Computed values

compound & case & functional & remark & result \\
\hline
tetragonal Sm$_{2}$O$_{2}$Te(103) contacted by face-centered cubic gold(111) & - & r2SCAN+rVV10 with HSE06 band edges & this method failed a lab check: a barrier's change between two metals on one substrate; 4f levels left out & n-type barrier height 1.19 eV; p-type barrier height 0.83 eV \\
nickel monoboride contact on gallium arsenide (100) & - & r2SCAN with HSE06 band edges & this method failed its lab check & n-type barrier height 0.76 eV; p-type barrier height 0.47 eV \\
Cu$_{3}$Au(111)/yttrium orthovanadate (110) interface & - & r2SCAN+rVV10 with HSE06 band edges & - & n-type barrier height 0.36 eV \\
monoclinic lanthanum oxyorthosilicate (10$\bar{1}$) contacted by tetragonal copper dialuminide (101) & - & r2SCAN+rVV10 with HSE06 band edges & this method failed a lab check: a barrier's change between two metals on one substrate & n-type barrier height 1.71 eV; p-type barrier height 4.53 eV \\
TaPt$_{2}$ contact on InAlP$_{2}$(110) & - & r2SCAN with HSE06 band edges & this method failed its lab check & n-type barrier height 1.21 eV; p-type barrier height 1.02 eV \\
hafnium trialuminide contact on zinc selenide (001) & - & r2SCAN with HSE06 band edges & this method failed its lab check & n-type barrier height 0.59 eV; p-type barrier height 1.70 eV \\
calcium contact on zinc oxide (0001) & - & r2SCAN with HSE06 band edges & this method failed its lab check & n-type barrier height 0.13 eV; p-type barrier height 2.37 eV \\
MoSi2 on AlAs(001) & - & r2SCAN with HSE06 band edges & this method failed a lab check: a barrier's change between two contacts on one III–V crystal; this method failed a lab check: a barrier's change between two nitrides or other such compounds on Si or Ge & n-type barrier height 0.91 eV; p-type barrier height 1.08 eV \\
nickel(111)/Ti-terminated lead titanate (100) interface & - & r2SCAN+rVV10 with HSE06 band edges & - & n-type barrier height 0.95 eV \\
europium contact on SiGe(100) & - & r2SCAN with HSE06 band edges & - & n-type barrier height 0.33 eV; p-type barrier height 0.70 eV \\
defect chalcopyrite zinc aluminum telluride (100) contacted by cubic cobalt aluminide (100) & - & r2SCAN+rVV10 with HSE06 band edges & this method failed a lab check: a barrier's change between two metals on one substrate & n-type barrier height 1.81 eV; p-type barrier height 0.38 eV \\
lanthanum monogermanide contact on silicon(100) & - & r2SCAN with HSE06 band edges & - & n-type barrier height 0.25 eV; p-type barrier height 0.87 eV \\
lanthanum disilicide contact on aluminum nitride (000$\bar{1}$) & - & r2SCAN with HSE06 band edges & this method failed its lab check & n-type barrier height 3.14 eV; p-type barrier height 2.47 eV \\
tetragonal tellurium dioxide (100) contacted by face-centered cubic aluminum(100) & - & r2SCAN+rVV10 with HSE06 band edges & this method failed a lab check: a barrier's change between two metals on one substrate & n-type barrier height 1.49 eV; p-type barrier height 2.64 eV \\
CuPd(110)/niobium pentoxide (110) interface & - & r2SCAN+rVV10 with HSE06 band edges & - & n-type barrier height 1.45 eV \\
Rh2Si on Si(001), with segregated Er & - & r2SCAN with HSE06 band edges & this method failed its lab check; 4f levels left out & n-type barrier height 0.60 eV; p-type barrier height 0.52 eV \\
Ti2Pd3 on 6H-SiC(0001) & - & r2SCAN with HSE06 band edges & this method failed its lab check & n-type barrier height 1.24 eV; p-type barrier height 1.67 eV \\
titanium phosphide contact on germanium(100) & - & r2SCAN with HSE06 band edges & this method failed its lab check & n-type barrier height 0.43 eV; p-type barrier height 0.22 eV \\
ScIr$_{2}$ contact on SiGe(100) & - & r2SCAN with HSE06 band edges & this method failed its lab check & n-type barrier height 0.49 eV; p-type barrier height 0.54 eV \\
copper(001)/tetragonal zirconia-type hafnium oxide (101) interface & - & r2SCAN+rVV10 with HSE06 band edges & - & n-type barrier height 2.19 eV \\
cobalt aluminide contact on aluminum arsenide (110) & - & r2SCAN with HSE06 band edges & this method failed a lab check: a barrier's change between two contacts on one III–V crystal; this method failed a lab check: a barrier's change between two nitrides or other such compounds on Si or Ge & n-type barrier height 0.59 eV; p-type barrier height 1.41 eV \\
copper(111)/1L-ZrS$_{3}$ & - & r2SCAN+rVV10 with HSE06 band edges & the sheet didn't stay whole; this method failed a lab check: a barrier's change between two contacts, against spectra & n-type barrier height 0.173 eV; p-type barrier height 1.85 eV \\
NiSi$_{2}$(001)/Si(001) interface with P substituted for Si & 2D concentration of 1.69×10¹⁴ atoms per cm² & DFT-HSE06 & the Fermi level reaches a band edge; an idealized interface; the same calculation in r2SCAN failed its lab check & electron barrier height -0.04 eV; hole Schottky barrier height 1.19 eV \\
trigonal silica(10$\bar{1}$0) contacted by body-centered cubic potassium(110) & - & r2SCAN+rVV10 with HSE06 band edges & this method failed a lab check: a barrier's change between two metals on one substrate & n-type barrier height 3.13 eV; p-type barrier height 4.74 eV \\